Simulation summary

Sc6O3N2 (space group C2/m) | DFT-PBEsol | formation energy -2.52 eV per atom
rhombohedral BiCa2LaO6 (space group R-3) | MS1 | formation energy -2.47 eV per atom
rhombohedral Ni8Ta5 (space group R-3m) | DFT-PBEsol | formation energy -0.26 eV per atom
monoclinic S4SnV (space group P21/c) | hybrid DFT (HSE06) (remark: doubtful: it includes the strain energy of another functional's geometry) | formation energy -0.52 eV per atom
tetragonal Pt8Ru (space group I4/mmm) | GAM (remark: doubtful: it includes the strain energy of another functional's geometry) | formation energy 0.05 eV per atom
tetragonal Mg3Pd4Ta (space group P4/mmm) | DFT-PBEsol | formation energy -0.59 eV per atom
rhombohedral Al4As3GaN2 (space group R3m) | vdW-DF3-opt2 (remark: doubtful: it includes the strain energy of another functional's geometry) | formation energy -0.41 eV per atom
monoclinic C8MgSr3 (space group Cm) | DFT-PBEsol | formation energy 0.22 eV per atom
cubic Ba2FeLaO6 (space group Fm-3m) | DFT (r2SCAN) (remark: not the ground state) | formation energy -2.69 eV per atom
beta-NOTa | DFT (r2SCAN) | formation energy -2.20 eV per atom
tetragonal AgPt4Zn5 (space group P4/mmm) | DFT (r2SCAN) | formation energy -0.51 eV per atom
Y3Au5 (space group P-62m) | optB88-vdW | formation energy -0.86 eV per atom
orthorhombic CuScSe2SnTe (space group Cmcm) | PET-OMat-S (machine-learned potential) | formation energy -0.77 eV per atom
TiNbVIr (space group F-43m) | hybrid DFT (HSE06) (remark: doubtful: it includes the strain energy of another functional's geometry) | formation energy -0.53 eV per atom
orthorhombic Co2Mo3Rh2Ta (space group Fmm2) | PET-OMat-S (machine-learned potential) | formation energy -0.12 eV per atom
hexagonal Al3CuNb2 (space group P63/mmc) | OFR2 | formation energy -0.44 eV per atom
Y5Sc3As7P (space group R3m) | DFT-PBEsol | formation energy -1.51 eV per atom
monoclinic As2B8Bi3P2Sb (space group Pm) | PET-OMAD-S (machine-learned potential) | formation energy 0.39 eV per atom
tetragonal NiRh4 (space group I4/mmm) | hybrid DFT (HSE06) (remark: doubtful: it includes the strain energy of another functional's geometry) | formation energy 0.06 eV per atom
A15 AuZr3 | DFT-PBEsol | formation energy -0.39 eV per atom
Ti5VGa6 (space group Immm) | DFT (r2SCAN) | formation energy -0.49 eV per atom
Sc2Ga3AlN6 (space group C2/m) | mBEEF (remark: doubtful: it includes the strain energy of another functional's geometry) | formation energy -0.94 eV per atom
rhombohedral lithium niobite (space group R3m) | DFT (r2SCAN) | formation energy -2.58 eV per atom
monoclinic CdHg4S6Zn (space group Cm) | SCAN+rVV10 (remark: doubtful: it includes the strain energy of another functional's geometry) | formation energy -0.41 eV per atom